DFT results

Cd3ZnS2Se2 (space group No. 8), (010) facet, 10.4 Å film | CHGNet 0.3.0 (machine-learned potential) | surface energy: 0.18 J/m²
RbAgHfTe3 (space group No. 11), (010) facet, 8.3 Å film | PBE (remark: doubtful: it includes the strain energy of another functional's geometry) | surface energy: 0.21 J/m²
Pd3Zn (space group No. 194), (0001) facet, 4.5 Å film | PET-MAD-S 1.6 (machine-learned potential) | surface energy: 1.42 J/m²
face-centered cubic Hf, (110) facet, 9.4 Å film | rSCAN (remark: doubtful: it includes the strain energy of another functional's geometry) | surface energy: 1.84 J/m²
rhombohedral NaNbO3 (space group No. 161), (11-20) facet, 8.1 Å film | LDA | surface energy: 1.29 J/m²
FeSi-type CrSi, (001) facet, 4.5 Å film | r2SCAN (remark: doubtful) | surface energy: 1.89 J/m²
CaLaCd2 (space group No. 225), (110) facet, 8.1 Å film | PBE (remark: doubtful: it includes the strain energy of another functional's geometry) | surface energy: 0.73 J/m²
Ta2BP (space group R-3m), (11-20) surface, 5.0 Å film | revPBE (remark: doubtful: it includes the strain energy of another functional's geometry) | surface energy: 2.36 J/m²